Computed values

Within HSE06 ΔSCF, an O atom (bonded to 1 H at 0.98 Å and 3 In at 2.19 to 2.28 Å; bonded to the added H; 3.1 Å into the amorphous In2O3 from the interface) at an In vacancy with added 3 H (charge +6; 3.0 Å into the amorphous In2O3 from the interface) in a stack of amorphous HfO2 on amorphous In2O3 (remark: atoms' shifts narrowly missed their lab check; one small model of the interface; includes a wider rearrangement of the stack; an unsure alignment) is found to have an O 1s core-level shift relative to the same atom in the defect-free structure of 2.73 eV.
Within rev-vdW-DF2, an ordered monolayer of the amine C18H39N (R-NH2 → RNH2*, R = octadecyl) on adsorbate-free Pd(111) surface (areal density 4.36 nm⁻², 2-molecule supercell) (remark: this kind of calculation missed its lab check; r2SCAN+rVV10's magnetism here may be an artefact; such tilts were far too large) is found to have an avg. tail tilt vs. surface normal of 40 °.
a single Ni adatom on Rh(111) under 1.5% of biaxial compression was studied in transition-state theory on RPBE with PBEsol's prefactor (remark: not checked against measurements; functionals disagree on its spin), where its single-path hopping rate in the most favorable direction at 25 °C equals 9.3e+09 s⁻¹, its single-path hopping rate in the most favorable direction at 100 °C equals 2.8e+10 s⁻¹ and its single-path hopping rate in the most favorable direction at 250 °C equals 1e+11 s⁻¹.
The Fe–Be complex (Fe_Ga–Be_Ga) in GaN (charge 0, spin 3, about C1 symmetry, nucleus: Fe with 4 N at 1.96 to 1.98 Å, part of the defect and with the most spin) was studied in r2SCAN on HSE06 geometries (remark: transition-metal guests' couplings missed their lab check; a state with opposed spins is lower; not HSE06's ground state; the orbital term is left out, and may be large), where its A_iso(⁵⁷Fe) equals -9.05 MHz and its iron-57 axial hyperfine constant (A∥ − A_iso)/2 equals -0.04 MHz.
Within ωB97X-D3(BJ), the HfCl2I2 + HI → HfClI3 + HCl protolysis transition state in the gas phase (singlet-state reaction) is found to have a magnitude of the imaginary vibrational frequency of 474 cm^-1 and a sum of Hirshfeld charges on the atoms of the first reactant of -0.06 e.
The reaction SiH2Cl2(g) → SiH2Cl* + Cl* (dissociative adsorption) at two top atoms that face each other across a trough (bare Si and bare Si) on otherwise H-saturated Si(110) (cell cross-section 1.25 nm² parallel to the surface) was studied in rev-vdW-DF2//r2SCAN+rVV10 (remark: not checked against measurements), where its E_ads before reaction (negative = bound) equals -0.30 eV and its energy of reaction, from isolated reactants to product equals -2.35 eV.
Within r2SCAN with semicore states, an O atom (bonded to 1 In and 3 Zn at 1.93 to 2.23 Å) in amorphous ternary oxide containing indium and zinc in a mole ratio of 1 to 5 (defect-free quenched configuration #4) (remark: such values missed their lab check; a learned potential made the glass; the sign means little, as η is near 1) is found to have a ¹⁷O QCC (C_Q) of -2.40 MHz.
Within r2SCAN+rVV10, HNMe2 adsorbed on bare Cu(110) (undissociated, 0.93 molecules/nm²) is found to have a shortest adsorbate–surface N–Cu distance of 2.05 angstrom and a largest C-N bond length change upon adsorption of 0.020 angstrom.
Within LAK + Landauer transport, Sc at the symmetric Σ5 (310)[001] tilt GB in Mo (bcc) (substitutional (Mo replaced), solute loading 3.19 atoms per nm²) (remark: the same calculation in r2SCAN missed its lab check on pure metals' clean boundaries; may not be converged) is found to have a solute-induced increase in specific grain boundary resistance of 0.352 fΩ m², a specific resistance (resistance × area) of 1.06 fΩ m², a mean electron reflection probability of 55.5 % and a G/A (Landauer) of 0.5262 ×10¹⁵ S/m².
An In atom (bonded to 5 O; 3.30 Å from the defect) at an O vacancy (charge +2; the missing O was bonded to 2 In and 1 Zn; nearest metals Zn at 2.3 Å, In at 2.5 Å, In at 2.9 Å, Zn at 3.2 Å and In at 3.2 Å) in amorphous ternary oxide containing indium and zinc in a mole ratio of 5 to 1 was studied in DFT (r2SCAN) (remark: not checked against measurements; a learned potential made the glass; without the cell's charged background, about 0.2 eV higher per unit of positive charge; with the core hole its sign may differ), where its initial-state ΔBE(In 1s) vs. the In mean in the defect-free film equals 0.30 eV and its initial-state In 1s core-level shift (CLS) from the same atom's binding energy in the pristine structure equals 0.18 eV.
Within DFT (r2SCAN), an interstitial O2 molecule in amorphous In-Ga-Zn oxide (In:Ga:Zn = 1:1:2) (at a site beside a void where it rests at charge 0 as a triplet O2 molecule, with O bonded to no metal, and O bonded to no metal, Fermi level at the conduction band minimum, against O2 gas) (remark: a learned potential made the glass; not checked against measurements, and a related check on crystals missed; without dispersion; one site in one model; includes a lasting rearrangement of the glass) is found to have an E_f (q = -2) of -0.12 eV.
Within optB88-vdW//rev-vdW-DF2, the reaction AlCl3* → AlCl2* + Cl* on Al-terminated θ-CuAl2(001) precovered with 3.8 (Cp) per nm² (1.83 nm² cell) (remark: the same calculation in rev-vdW-DF2 missed its lab check on clean surfaces' barriers; the surface itself rearranges; the layer rearranges into a higher form than its reference, and a lower one may exist; the search may have missed a lower arrangement of the layer; only an estimate, as no saddle converged) is found to have an Ea from the adsorbed reactant of 1.48 eV.
single Mo atom on freestanding pristine monolayer PtS2 in the 1T phase was studied in r2SCAN+rVV10 (remark: this method missed its lab check; at its deepest site the atom has taken the place of one Pt, which it pushed off), where its binding energy at the most stable site, relative to the free atom (positive = bound) equals 4.12 eV and its most favourable site energy per Mo atom relative to bulk Mo equals 1.88 eV.
Within rev-vdW-DF2//r2SCAN+rVV10, the reaction Pd(CH3CN)* + 2 Cl* → Pd vacancy + PdCl2(CH3CN)(g) at a top Pd atom (originally bonded to 4 Cl) on α-PdCl2(110) surface (simulation cell with a 1.55 nm² cross-section parallel to the surface) (remark: not checked against measurements; a state may be metastable) is found to have an E_des(etch product) of 3.40 eV.
Within ωB97X-D3(BJ), the reactant complex of the gas-phase protolysis VOCl3 + HN(CH3)2 → VO(N(CH3)2)Cl2 + HCl (singlet) is found to have a length of the V–Cl bond that is cleaved in the reaction of 2.23 angstrom, a bond order (Mayer) of the V–Cl bond broken on going from reactants to products of 0.97, a length of the H–N bond that is cleaved in the reaction of 1.02 angstrom, a bond order (Mayer) of the H–N bond broken on going from reactants to products of 0.94, a distance between the V and N atoms that become bonded in the reaction of 2.20 angstrom and a V-N Mayer bond order (bond formed by the reaction) of 0.51.
an O vacancy holding two H in amorphous In-Zn oxide (In:Zn = 1:2) (averaged across sites) was studied in HSE06 (relaxed in HSE06) + transition-state theory with r2SCAN prefactors (remark: a learned potential made the glass; not checked against measurements), where its log10(rate/s⁻¹) at T = 100 °C, metal-bound H hopping to another metal by the lowest-barrier path, charge 0 equals 4.3, its log10(rate/s⁻¹) at T = 250 °C, metal-bound H hopping to another metal by the lowest-barrier path, charge 0 equals 6.8 and its log10(rate/s⁻¹) at T = 400 °C, metal-bound H hopping to another metal by the lowest-barrier path, charge 0 equals 8.3.
Within DFT (r2SCAN), C on O's site in tetragonal BaTiO3 [P4mm] (on the 2c site with 2 Ti neighbours at a mean 1.99 Å) (remark: the perfect host is probably unstable at 0 K) is found to have a dNN(C–O) at q = +6 of 1.29 angstrom and a carbon displacement from the lattice site in the +6 charge state of 2.50 angstrom.
Within DFT (r2SCAN), one Cl atom captured by the Ni monovacancy in Al3Ni2 [P-3m1] (remark: not checked against measurements; the lowest interstitial has a host atom off its site, which may take a high barrier to reach; in the undisturbed crystal it would dissolve less, bind to vacancies much more strongly and perhaps move faster) is found to have a log₁₀ cv for 50% Cl trapping at 100 °C (cv in vacancies per host atom) of -19.9, a log₁₀ cv for 50% Cl trapping at 400 °C (cv in vacancies per host atom) of -10.9 and a log₁₀ cv for 50% Cl trapping at 800 °C (cv in vacancies per host atom) of -6.7.
polar orthorhombic (Pca21) HfO2 with N on 3.12% of the anion sites and F on 3.12% of the anion sites (stress-free, Hf32O60N2F2 cell, uniform polarization reversal with the polar and spacer layers swapping roles) was studied in DFT (PBEsol) (remark: not checked against measurements), where its energy of the switched state relative to the initial state, with the dopant sites unchanged equals 52.7 meV per formula unit and its spontaneous polarization Ps (half the switched charge along c) equals 50.9 μC/cm².
The Zn–N complex (Zn_In–N_O) in cubic In2O3 (charge +2, spin 1, on the In site with 6 O at a mean 2.19 Å, about C1 symmetry, nucleus: In with 5 O at 2.10 to 2.17 Å, 3.35 Å from the atom with the most spin) was studied in PBEsol on HSE06 geometries, where its ¹¹⁵In nuclear quadrupole coupling constant equals 212 MHz and its Voronoi spin population of the atom equals 0.011 electrons.
Within LAK on r2SCAN geometries, a Ga atom (bonded to 4 O; 3.64 Å from the defect) at interstitial H (charge -1; as H on metal; nearest metals Zn at 1.6 Å, Ga at 1.9 Å, Ga at 2.7 Å, Zn at 2.7 Å and Zn at 3.6 Å) in amorphous In-Ga-Zn oxide (In:Ga:Zn = 1:3:2) (remark: such values missed their lab check; a learned potential made the glass; usually not the lowest form at this charge) is found to have a ⁷¹Ga quadrupolar coupling constant C_Q of 8.5 MHz.
Within r2SCAN with HSE06 band edges + a polaron self-interaction correction, a Mg-for-Si substitution in hafnon (HfSiO4) (remark: such peaks were too low in GaN) is found to have a photoluminescence peak energy for radiative recombination of a conduction-band electron with the defect in charge state -1 of 4.00 eV.
An O atom (of a hydroxyl; neighbours Ga at 1.89 Å (which has 4 O), In at 2.14 Å (4 O); H at 0.990 Å; 0.99 Å from the defect) at an O vacancy holding two H (charge +2; as one H on metal and a hydroxyl; the missing O was bonded to 1 In and 2 Ga; nearest metals Ga at 1.8 Å, In at 2.2 Å, Ga at 2.5 Å, Ga at 3.4 Å and Ga at 3.8 Å) in amorphous In-Ga-Zn-O (In:Ga:Zn = 2:3:1) was studied in LAK on r2SCAN geometries (remark: such values missed their lab check; a learned potential made the glass), where its ¹⁷O QCC (C_Q) equals 5.81 MHz and its quadrupole asymmetry parameter η equals 0.74.
the reaction Ru(CH2CHCHCH2)(PhEt)* → Ru(CH2CHCHCH2)* + PhEt* on Ru(0001) precovered with 7.5 CO per nm² (1.59 nm² cell, PhEt: ethylbenzene) was studied in r2SCAN+rVV10//rev-vdW-DF2 (remark: the same calculation in rev-vdW-DF2 missed its lab check on clean surfaces' barriers), where its transition-state energy relative to the gas-phase reactant equals -2.20 eV and its change in apparent activation energy relative to the clean surface, both measured from the gas phase equals 1.61 eV.
Interstitial Cl in WSi2 [I4/mmm] (most favorable position, Cl surrounded by 2 W and 6 Si atoms, supplied by HCl decomposition with H2 evolution) was studied in PBEsol on rescaled r2SCAN geometries (remark: not checked against measurements), where its solution energy without ZPE correction equals 9.05 eV and its impurity solution energy after r2SCAN zero-point correction equals 9.07 eV.
The N–N complex (N_O–N_O) in m-ZrO2 (charge +2, spin 1, on the O site with 3 Zr at a mean 2.09 Å and the O site with 3 Zr at a mean 2.09 Å, about C1 symmetry, nucleus: O with 3 Zr at 2.04 to 2.14 Å, 3.29 Å from the atom with the most spin) was studied in r2SCAN on HSE06 geometries (remark: the ground state is unsure), where its e²qQ/h for ¹⁷O equals -0.53 MHz and its Voronoi spin population of the atom equals 0.024 electrons.
Within LC-ωPBE-D3(BJ)/SMD//B3LYP-D4, the reaction of H3PO4 with AlCl2(H2O)–SbH2 (model compound for AlSb) that cleaves the Al–Sb linkage in aqueous solution (extra explicit waters: 3, etchant: 1 M, path: new group binds to the metal first) (remark: this method missed its lab check; the metal has fewer neighbors than in many solids, so may react far more easily than its film; the metal may hold too few waters; ωB97M-V's barriers on metals are below measured ones) is found to have a Gibbs free energy barrier at 25 °C (largest rise from the reactants or any preceding minimum) of 32.4 kJ/mol and a common logarithm of the transition-state theory (TST) rate per bond per second in 1 molar etchant at 25 °C of 7.1.
the aqueous reaction with reactants HOCl and SiH3(GeH3) and products HCl and SiH3(OGeH3) (1 M undissociated species in pure water, implicit solvent only) was studied in DLPNO-CCSD(T)/CBS//B3LYP-D4 plus ωB97M-V/SMD solvation (remark: checked against only a few measurements), where its G(products) − G(reactants) at 25 °C equals -343.5 kJ/mol.
a single Ag adatom on Ta(110) under 1.5% of biaxial compression was studied in r2SCAN+rVV10, where its d_min(adatom–Ta) at the lowest-energy adsorption site equals 2.75 angstrom, its perpendicular height over the clean surface's highest atom, in the most favorable site equals 2.16 angstrom, its net Bader charge at the lowest-energy adsorption site equals -0.40 e and its absolute value of the Hirshfeld-projected spin moment on the adatom, most stable site equals 0.00 μB.
Within LAK on r2SCAN geometries, a Zn atom (bonded to 4 O at 1.94 to 2.00 Å) in amorphous ternary oxide containing indium and zinc in a mole ratio of 1 to 1 (defect-free quenched configuration #6) (remark: such values missed their lab check; a learned potential made the glass) is found to have a ⁶⁷Zn NMR quadrupolar coupling parameter C_Q of 30.1 MHz.
An O atom (bonded to 2 In, 1 Ga and 1 Zn; 2.57 Å from the defect) at an O vacancy with one H 3.8 Å away (charge -1; as H on metal; the missing O was bonded to 1 Ga and 2 Zn; the metals nearest to the vacant site are In at 1.6 Å, In at 1.8 Å, Zn at 1.9 Å, Zn at 3.5 Å and In at 3.6 Å) in amorphous In-Ga-Zn oxide (In:Ga:Zn = 5:1:3) was studied in DFT (r2SCAN) (remark: not checked against measurements; a learned potential made the glass; it may ionize in a larger cell; metals trap two of the electrons, and in HSE06 such forms are almost never as stable as charge +1; without the cell's charged background, about 0.2 eV higher per unit of positive charge; with the core hole its sign may differ), where its initial-state ΔBE(O 1s) vs. the O mean in the defect-free film equals 0.44 eV and its initial-state O 1s core-level shift (CLS) from the same atom's binding energy in the pristine structure equals 0.07 eV.
A Ga atom (bonded to 5 O; 3.01 Å from the defect) at an O vacancy with one H 2.3 Å away (charge -1; as H on metal; the missing O was bonded to 1 In and 2 Ga; the metals nearest to the vacant site are Ga at 1.5 Å, Zn at 1.6 Å, Zn at 2.3 Å, Ga at 2.5 Å and Ga at 3.0 Å) in amorphous InGaZnO4 was studied in HSE06 on r2SCAN geometries (remark: such values missed their lab check; a learned potential made the glass; metals trap two of the electrons, and in HSE06 such forms are almost never as stable as charge +1), where its ⁷¹Ga quadrupolar coupling constant C_Q equals 14.4 MHz.